First-principles data

Formula & Case & Functional & Remark & Thermodynamic threshold energy at 0 K [eV] \\
\hline
the gas-phase ion-pair formation e⁻ + TiMeF3 → TiMeF2⁺ + F⁻ + e⁻ & - & PBE0-D3(BJ)//ωB97X-D3(BJ) & not checked against measurements & 11.01 \\
gas-phase ion-pair dissociation e⁻ + AsOI2 → AsI2⁺ + O⁻ + e⁻ & - & B2GP-PLYP-D3(BJ)//ωB97X-D3(BJ) & not checked against measurements & 9.95 \\
loss of I⁻ from CFClBrI on gas-phase electron attachment to leave neutral CFClBr & - & CCSD(T)//ωB97X-D3(BJ) & not checked against measurements & -1.09 \\
the gas-phase dissociative electron attachment e⁻ + PH2(OSiMe3) → PH2 + OSiMe3⁻ & - & B2GP-PLYP-D3(BJ)//ωB97X-D3(BJ) & not checked against measurements & 1.01 \\
the gas-phase dissociative ionization e⁻ + BBr2 → BBr + Br⁺ + 2 e⁻ & - & ωB97M-V//ωB97X-D3(BJ) & not checked against measurements & 14.33 \\
gas-phase ion-pair dissociation e⁻ + TaFCl → TaCl⁺ + F⁻ + e⁻ & - & ωB97M-V//ωB97X-D3(BJ) & not checked against measurements; a ground state's spin is unsure & 10.72 \\
the gas-phase dissociative ionization e⁻ + TiCl2(NH2)2 → TiCl(NH2)2⁺ + Cl + 2 e⁻ & - & r2SCAN-D4//ωB97X-D3(BJ) & not checked against measurements & 11.49 \\
NiF⁺ + H + 2e⁻ channel in electron ionization of gaseous NiHF & - & r2SCAN-D4//ωB97X-D3(BJ) & not checked against measurements & 12.12 \\
PF2⁺ + Cl + 2e⁻ channel in electron ionization of gaseous PF2Cl & - & r2SCAN-D4//ωB97X-D3(BJ) & not checked against measurements & 12.71 \\
gas-phase dissociative electron attachment e⁻ + BCl2(NHMe) → BCl(NHMe) + Cl⁻ & - & ωB97M-V//ωB97X-D3(BJ) & not checked against measurements & 1.69 \\
gas-phase ion-pair formation e⁻ + InMe2(NSi2H6) → InMe(NSi2H6)⁺ + CH3⁻ + e⁻ & - & r2SCAN-D4//ωB97X-D3(BJ) & not checked against measurements & 8.96 \\
gas-phase ion-pair formation e⁻ + GaMe2(NHMe) → GaMe2⁻ + NHMe⁺ (rearranged) + e⁻ & - & CCSD(T)//ωB97X-D3(BJ) & not checked against measurements & 8.70 \\
gas-phase dissociative electron attachment e⁻ + AlMe2(NEt2) → AlMe2⁻ + NEt2 & - & r2SCAN-D4//ωB97X-D3(BJ) & not checked against measurements & 3.00 \\
gas-phase ion-pair formation e⁻ + MoCl3(NMe2) → MoCl3⁻ + NMe2⁺ + e⁻ & - & r2SCAN-D4//ωB97X-D3(BJ) & not checked against measurements; a ground state's spin is unsure; the ion is taken intact, though it has a lower isomer & 9.16 \\
gas-phase dissociative ionization e⁻ + Mo(C4H6)(CO)3 → Mo(CO)3⁺ + 1,3-C4H6 + 2 e⁻ & ligand: butadiene & ωB97M-V//ωB97X-D3(BJ) & not checked against measurements; far from the other functionals & 10.05 \\
the gas-phase dissociative ionization e⁻ + TiH2F2 → TiH2F⁺ (rearranged) + F + 2 e⁻ & - & r2SCAN-D4//ωB97X-D3(BJ) & not checked against measurements & 13.96 \\